DFT results

According to LAK on r2SCAN geometries, an O atom (bonded to 2 In and 1 Zn; 3.47 Å from the defect) at interstitial H (charge +1; as a hydroxyl; nearest metals Ga at 2.4 Å, Ga at 2.7 Å, Zn at 2.7 Å, Ga at 2.8 Å and Ga at 3.2 Å) in amorphous InGaZnO4 (remark: such values missed their lab check; a learned potential made the glass; includes a lasting rearrangement of the glass) has a quadrupole coupling C_Q of ¹⁷O of 4.56 MHz. At the ωB97M-V//r2SCAN+rVV10 level, the etch step (*O)SiF3 + HF(g) + HF(g) → *OH + HF(g) + SiF4(g) (HF breaking the last Si-O back bond, with a second HF as the proton's relay; once the site has reacted with 1 HF) on a-SiO2 surface, OH coverage 4.1 nm⁻² (site with one Si atom initially bonded to three F (1.56, 1.57, 1.57 Å) and one O (1.59 Å), 1.45 nm² surface cell) (remark: r2SCAN+rVV10 missed its lab check on barriers; one patch of a glass that a learned potential made; one site of one small amorphous model; the surface is metastable, as it has a lower form) shows an activation barrier (from the adsorbed state) of 1.42 eV, a transition-state energy (relative to the separated reactants) of 0.26 eV and a reverse barrier (from the adsorbed products) of 1.26 eV.